Calculated properties

Crystal; System; Method; Remark; Mean ICOHP per H–In bond, added H with 1 In neighbours [eV]; Mean ICOBI per H–In bond, added H with 1 In neighbors
H-covered InP(110) at a coverage of 10.9 H atoms/nm², starting from the clean surface; 1.47 nm² cell; r2SCAN+rVV10; "a rebuilt layer, which a real surface needn't reach; from a provisional projection"; -5.07; 0.90